Calculations on the recoil ejection of Cl from the surface of Si0.5Ge0.5(100)-(2×1), with one H on each dimer atom, then modified (added HCl: 4.9 per nm²) (kick along the outward normal to the Cl atom, which has 1 Cl-Si bond to the surface and is outermost, 1.22 nm² cell at 0 K, one trajectory after a recoil of 4.294 eV) with r2SCAN molecular dynamics yield a rise of the Cl (at 10.64 fs) of 0.50 Å, a rise of the Cl (at 23.37 fs) of 1.02 Å, a rise of the Cl (at 38.77 fs) of 1.51 Å, a rise of the Cl (at 80.57 fs) of 2.01 Å and a rise of the Cl (at 131.17 fs) of 2.50 Å.
Calculations on the recoil ejection of Cl from the surface of initially bare Al(111), then modified (added Cl: 4.8 per nm²) (kick along the outward normal to the Cl atom, which has 1 Cl-Al bond to the surface and is outermost, 0.83 nm² cell at 0 K, one trajectory after a recoil of 6.594 eV) with r2SCAN molecular dynamics yield a rise of the Cl (at 9.07 fs) of 0.52 Å, a rise of the Cl (at 19.7 fs) of 1.06 Å, a rise of the Cl (at 32.45 fs) of 1.59 Å, a rise of the Cl (at 45.23 fs) of 2.03 Å, a rise of the Cl (at 63.21 fs) of 2.56 Å and a rise of the Cl (at 80.18 fs) of 3.01 Å.
Calculations on the recoil ejection of Cl from the surface of hydroxylated monoclinic HfO2(-111), with 2.3 terminal OH and 2.3 bridging OH per nm², then modified (OH replaced by Cl: 0.8 per nm²) (kick along the outward normal to the Cl atom, which has 3 Cl-Hf bonds to the surface and is outermost, 1.31 nm² cell at 0 K, one trajectory after a recoil of 6.254 eV) with r2SCAN molecular dynamics (remark: the fragment may still share charge with the slab where its flight was stopped) yield a rise of the Cl (at 8.8 fs) of 0.51 Å, a rise of the Cl (at 19.3 fs) of 1.07 Å, a rise of the Cl (at 28.3 fs) of 1.52 Å, a rise of the Cl (at 38.8 fs) of 2.01 Å and a rise of the Cl (at 50.8 fs) of 2.54 Å.